[ωB97M-V/SMD//B3LYP-D4 with no outer waters] aqueous [Sc(C6H4O2)(OH)(H2O)3] complex, distorted octahedral, singlet, ligand bound by 2 phenolic O; ligand, in any protonation state: catecholate: Wiberg bond order from Sc to the ligand's phenolic O = 0.55, Wiberg bond order from Sc to hydroxide = 0.75, lowest Wiberg bond order from Sc to water = 0.26, highest Wiberg bond order from Sc to water = 0.29